Simulation summary

Compound; Symmetry; Case; experiment; Method; Result
skutterudite cobalt triphosphide; -; nitrogen interstitial; -; r²SCAN; "volume that one added N atom takes up 8.1 Å³; change of the cell's net moment with one N atom added 0.97 μB"
gadolinium disilicide (GdSi2); I4_1/amd, no. 141; -; -; r²SCAN; formation energy -0.58 eV/atom
Sr3Au4Si4; Immm, no. 71; -; -; r²SCAN; formation energy -0.63 eV/atom
RuZnB; Fddd, no. 70; -; -; r²SCAN+rVV10; bulk modulus 201 GPa
Ti6ZnGa(010) slab; Pmm2, no. 25; -; -; RPBE; adsorption energy of CO by RPBE -2.91 eV
BaCu2Se2; I4/mmm, no. 139; -; -; r²SCAN; formation energy -1.02 eV/atom
K2MgSnTe4; I-42m, no. 121; -; -; HSE06; calculated least direct gap 1.78 eV
Y4BSe3(01-12) slab; R-3m, no. 166; -; -; r²SCAN; surface energy 0.81 J/m2
NiPd(01-12) slab; R-3m, no. 166; -; -; r²SCAN; "adsorption energy of H by r2SCAN -0.45 eV; adsorption energy of S by r2SCAN -1.755 eV; adsorption energy of H less that of S by r2SCAN 1.30 eV"
Sn13O10F6; C2/c, no. 15; -; -; the study of doping limits (r²SCAN, against HSE06's band edges); p-type doping limit above the valence-band top 1.22 eV
Pd4GaGe3; Cm; -; -; r²SCAN; bulk modulus 130 GPa
RbPO2NH; R-3, no. 148; -; -; r²SCAN; volume 14.3 Å³/atom
Ca12PtV7O32; P1, no. 1; -; -; r²SCAN; formation energy -2.91 eV/atom
Mg4Ag5In(110) slab; P4/mmm, no. 123; -; -; r²SCAN; work function 4.15 eV
α-PbO2-type magnesium fluoride; -; -; MgF2 (rutile, P42/mnm): formation enthalpy -1124 kJ/mol; r²SCAN; formation energy -3.83 eV/atom
arsenopyrite-type iridium pernitride; -; fluorine interstitial; -; r²SCAN; "volume that one added F atom takes up 13.0 Å³; change of the cell's net moment with one F atom added 0.99 μB"